Crystal; Functional; Remark; Reaction threshold energy from thermochemistry at 0 K [eV]
gas-phase reaction e + IrOBr2 → IrBr2 + O⁺ + 2e; PBE0-D3(BJ)//ωB97X-D3(BJ); not checked against measurements; 18.10
the gas-phase dissociative electron attachment e⁻ + SiMe3(OMe) → SiMe3 + OCH3⁻; r2SCAN-D4//ωB97X-D3(BJ); not checked against measurements; 3.31